hexagonal Dy2PbN (P6_3/mmc) was studied in phonons alone in r2SCAN, at 300 K, where its mean free path of electrons at 300 K equals 9.0 nm.

monoclinic Y4ZrRuRhN (C2) was studied in phonons alone in PBEsol, at 300 K, where its mean free path of electrons at 300 K equals 1.9 nm.

Within phonons alone in PBEsol, at 300 K, epsilon1-Cu3Ge (Pmmn) is found to have a mean free path of electrons at 300 K of 13.3 nm.

Within phonons alone in PBEsol, at 300 K, B2 NiAl (Pm-3m) is found to have a mean free path of electrons at 300 K of 18.3 nm.

Within phonons alone in PBEsol, at 300 K, orthorhombic MoRuB4 (Pmmn) is found to have a mean free path of electrons at 300 K of 15.7 nm.

Y4InS3 (Pm-3m) was studied in phonons alone in PBEsol, at 300 K, where its mean free path of electrons at 300 K equals 14.7 nm.

orthorhombic Mg2HfB6 (Cmmm) was studied in phonons alone in PBEsol, at 300 K, where its mean free path of electrons at 300 K equals 17.9 nm.

Within phonons alone in PBEsol, at 300 K, trigonal K2YO2 (P-3m1) is found to have a mean free path of electrons at 300 K of 117.9 nm.

tetragonal CaAg6 (I4/mmm) was studied in phonons alone in PBEsol, at 300 K, where its mean free path of electrons at 300 K equals 21.6 nm.

tetragonal CaPt2AuB (P4mm) was studied in phonons alone in PBEsol, at 300 K, where its mean free path of electrons at 300 K equals 34.1 nm.

Within phonons alone in r2SCAN, at 300 K, rhombohedral Ti4C3N (R-3m) is found to have a mean free path of electrons at 300 K of 13.2 nm and a phonon-limited resistivity at 300 K of 13.83 μΩ cm.

trigonal Ni2GaAl2 (P-3m1) was studied in phonons alone in PBEsol, at 300 K, where its mean free path of electrons at 300 K equals 26.0 nm.

Within phonons alone in PBEsol, at 300 K, NiAlSi (F-43m) is found to have a mean free path of electrons at 300 K of 14.5 nm.

Within phonons alone in r2SCAN, at 300 K, orthorhombic ordered Ta0.5Nb0.5MoCN (Pmm2) is found to have a mean free path of electrons at 300 K of 18.8 nm.

monoclinic Pd2Cu3 (C2/m) was studied in phonons alone in r2SCAN, at 300 K, where its mean free path of electrons at 300 K equals 42.8 nm.